We ran r2SCAN+rVV10 on K2NaLiSe2 (Ibam) and found that its me*[010] is 0.28 m0, its electron effective mass along a is 0.29 m0 and its electron effective mass along the c axis is 0.30 m0.